Simulation summary

With HSE, we obtain for a Ge-for-Al substitution paired with a Ge-for-Al substitution (Ge_Al–Ge_Al) in wurtzite aluminium nitride in P6_3mc, no. 186 (charge -1, spin 1/2, about Cs symmetry, nucleus: N with 3 Al at 1.86 to 1.89 Å and 1 Ge at 2.03 Å, 4.34 Å from the atom with the most spin, mean of 2 alike) (remark: this charge is never the stable one) an isotropic ¹⁴N hfcc of 18.9 MHz, a nitrogen-14 anisotropic hyperfine parameter (A∥ − a)/2 of 1.85 MHz, an e²Qq/h (¹⁴N) of 1.18 MHz, a η_Q of 0.10, an integrated spin magnetization in the atom's Voronoi volume of 0.041 electrons and a N_s↑ − N_s↓ in the atom's PAW sphere of 0.006 electrons. Calculations on an Al-for-Si substitution paired with an Al-for-Si substitution (Al_Si–Al_Si) in sinoite (disilicon dinitride oxide) (charge +1, spin 3/2, about C1 symmetry, nucleus: N with 2 Si at 1.77 Å and 1 Al at 1.90 Å, 2.88 Å from the atom with the most spin) with DD-PBE0 on HSE06 geometries yield an isotropic ¹⁴N hfcc of 8.86 MHz, a nitrogen-14 anisotropic hyperfine parameter (A∥ − a)/2 of 12.8 MHz, an e²Qq/h (¹⁴N) of 4.97 MHz and an integrated spin magnetization in the atom's Voronoi volume of 0.820 electrons. Calculations on Al on Ga's site next to Mn on Ga's site in wurtzite GaN in P63mc (charge 0, spin 2, about Cs symmetry, nucleus: N with 1 Al at 1.87 Å, 2 Ga at 1.94 Å and 1 Mn at 2.02 Å, 2.02 Å from the atom with the most spin) with HSE yield an isotropic ¹⁴N hfcc of 2.65 MHz, a nitrogen-14 anisotropic hyperfine parameter (A∥ − a)/2 of 0.66 MHz, an e²Qq/h (¹⁴N) of -1.37 MHz, a η_Q of 0.22, an integrated spin magnetization in the atom's Voronoi volume of 0.062 electrons and a N_s↑ − N_s↓ in the atom's PAW sphere of 0.003 electrons. With PBEsol on HSE06 geometries, we obtain for a Ge-for-Si substitution paired with a Ge-for-Si substitution (Ge_Si–Ge_Si) in β-trisilicon tetranitride (charge -1, spin 1/2, about C1 symmetry, nucleus: N with 2 Si at 1.66 to 1.69 Å and 1 Ge at 1.93 Å, 1.93 Å from the atom with the most spin) (remark: this charge is never the stable one) an isotropic ¹⁴N hfcc of 80.4 MHz, a nitrogen-14 anisotropic hyperfine parameter (A∥ − a)/2 of 6.70 MHz, an e²Qq/h (¹⁴N) of -1.78 MHz and an integrated spin magnetization in the atom's Voronoi volume of 0.158 electrons. Calculations on a N-for-O substitution paired with an Al-for-Zr substitution (N_O–Al_Zr) in hafnium zirconate in Pc, no. 7 (polar orthorhombic phase, Hf and Zr in alternate (001) planes, charge -1, spin 1/2, on the O site with 1 Hf and 2 Zr at a mean 2.11 Å, about C1 symmetry, nucleus: N with 1 Al at 1.97 Å, 1 Hf at 2.22 Å and 1 Zr at 2.25 Å, part of the defect and with the most spin) with DD-PBE0 on HSE06 geometries yield an isotropic ¹⁴N hfcc of 21.3 MHz, a nitrogen-14 anisotropic hyperfine parameter (A∥ − a)/2 of 37.8 MHz, an e²Qq/h (¹⁴N) of 5.70 MHz and an integrated spin magnetization in the atom's Voronoi volume of 0.864 electrons. With DD-PBE0 on HSE06 geometries, we obtain for a N vacancy defect paired with a C-for-N substitution (v_N–C_N) in hexagonal boron nitride (at the measured lattice, charge +1, spin 1/2, about Cs symmetry, nucleus: N with 3 B at 1.41 to 1.49 Å, 2.5 Å from the atom with the most spin) an isotropic ¹⁴N hfcc of 2.01 MHz, a nitrogen-14 anisotropic hyperfine parameter (A∥ − a)/2 of 3.08 MHz, an e²Qq/h (¹⁴N) of -0.68 MHz and an integrated spin magnetization in the atom's Voronoi volume of 0.057 electrons.